At the rev-vdW-DF2 level, the reaction Ru(dmbd)(CO)3* → Ru(CH3C(CH)C(CH2)CH3)(CO)3* + H* on Ru(10-15) precovered with 1.2 dmbd per nm² (1.69 nm² cell, dmbd: 2,3-dimethylbutadiene) (remark: this method missed its lab check on clean surfaces' barriers; the clean surface was searched harder than the layer; it binds differently on the clean surface) shows a transition-state destabilisation relative to the clean surface, both energies referenced to the gas (positive = less stable) of 0.61 eV.